With PBEsol, we obtain for a neutral N interstitial in MnB2 in P6/mmm (24-atom cell) a D(E) averaged from about 0.4 eV below to about 0.4 eV above E_F of 0.452 states/eV per atom, a spin polarization ratio near the Fermi energy of -7.63 %, a net spin magnetic moment per cell of 0.840 Bohr magnetons and a largest single-site spin moment (m_max) of 2.049 Bohr magnetons.
Calculations on PdCoFe2 (110) in #123 (film thickness 3.8 Å) with PBEsol yield a surface energy of 2.3 J/m2.
Calculations on Zr2HfN3 in #164 with PBEsol yield an elastic tensor component C33 of 442.2 GPa, an elastic tensor component C44 of 209.1 GPa, a Poisson's ratio (Voigt–Reuss–Hill average) of 0.248, a longitudinal sound speed in the polycrystalline material of 7.216 km s⁻¹, a polycrystalline transverse sound velocity of 4.175 km s⁻¹ and a θ_D from elastic constants of 608.8 K.
With HSE06@PBE, we obtain for zinc(II) oxide (10-10) (film thickness 11.2 Å) an electron affinity of 4.7 eV. Experiment gives the (10-10) surface of ZnO (P63mc) an electron affinity of 4.6 eV (single crystal, (10-10) face, sputtered and annealed, extrapolated to time zero after annealing, ARUPS).
Calculations on MoHfN2O2 (110) in #12 (film thickness 11.2 Å) with r²SCAN+rVV10 yield an ionization potential (IP) of 6.2 eV.
Calculations on a two-dimensional (2D) nanosheet of Bi5SbTe9 in #8 (layer number N = 1) with PBE0@PBE yield a calculated minimum direct band gap of 2.130 eV.
Calculations on a neutral vacant S site (site 3 of 3) in a sheet of Sn3SiS8 (supercell size: 24 atoms) with PBEsol (remark: doubtful) yield an electron affinity of 5.3 eV.
Calculations on a neutral Hf vacancy in HfSiO4 in F-43m (24-atom cell) with HSE06@PBE (remark: doubtful) yield a calculated width of the largest electronic gap close to E_F of 3.008 eV. Experimentally, undoped HfSiO4 (amorphous) has a band gap of 6.0 eV.